Computed values

NiCuAu6 in I4/mmm by DFT-r2SCAN -> Ni-3d N(E_F) per eV per Ni atom 1.20, Cu-3d N(E_F) per eV per Cu atom 0.091, Au-5d N(E_F) per eV per Au atom 0.10
orthorhombic Y4MnSn8 in Pmm2 by DFT-r2SCAN -> Y-4d N(E_F) per eV per Y atom 0.43, Mn-3d N(E_F) per eV per Mn atom 0.53, Sn-5s N(E_F) per eV per Sn atom 0.037, Sn-5p N(E_F) per eV per Sn atom 0.24
tetragonal Ta2Nb in I4/mmm by DFT-r2SCAN -> Ta-5d N(E_F) per eV per Ta atom 1.09, Nb-4d N(E_F) per eV per Nb atom 1.12
tetragonal Pt9In2Al in P4/mmm by DFT-r2SCAN -> Pt-5d N(E_F) per eV per Pt atom 0.79, In-5s N(E_F) per eV per In atom 0.16, In-5p N(E_F) per eV per In atom 0.11, Al-3p N(E_F) per eV per Al atom 0.11
tetragonal MnPt2Zn in P4/mmm by DFT-r2SCAN -> Mn-3d N(E_F) per eV per Mn atom 0.15, Pt-5d N(E_F) per eV per Pt atom 0.19, Zn-3d N(E_F) per eV per Zn atom 0.011
Ni8As2P in Immm by DFT-r2SCAN -> Ni-3d N(E_F) per eV per Ni atom 0.60, As-4s N(E_F) per eV per As atom 0.042, As-4p N(E_F) per eV per As atom 0.24, P-3p N(E_F) per eV per P atom 0.48
monoclinic CuInSn4 in C2/c by DFT-r2SCAN -> Cu-3d N(E_F) per eV per Cu atom 0.085, In-5s N(E_F) per eV per In atom 0.10, In-5p N(E_F) per eV per In atom 0.31, Sn-5s N(E_F) per eV per Sn atom 0.081, Sn-5p N(E_F) per eV per Sn atom 0.37
orthorhombic Nb14WAu in Cmmm by DFT-r2SCAN -> Nb-4d N(E_F) per eV per Nb atom 0.84, W-5d N(E_F) per eV per W atom 0.43, Au-5d N(E_F) per eV per Au atom 0.17
orthorhombic Y2Fe5Al5 in Pmmm by DFT-r2SCAN -> Y-4d N(E_F) per eV per Y atom 0.57, Fe-3d N(E_F) per eV per Fe atom 0.61, Al-3p N(E_F) per eV per Al atom 0.25
tetragonal Zr5S4 in I4/m by DFT-r2SCAN -> Zr-4d N(E_F) per eV per Zr atom 1.09, S-3p N(E_F) per eV per S atom 0.13
ZrNi6Zn6 in Immm by DFT-r2SCAN -> Zr-4d N(E_F) per eV per Zr atom 0.93, Ni-3d N(E_F) per eV per Ni atom 0.50, Zn-3d N(E_F) per eV per Zn atom 0.013
hexagonal Ce2In in P63/mmc by DFT-r2SCAN -> Ce-5d N(E_F) per eV per Ce atom 0.35, Ce-4f N(E_F) per eV per Ce atom 0.60, In-5s N(E_F) per eV per In atom 0.010, In-5p N(E_F) per eV per In atom 0.23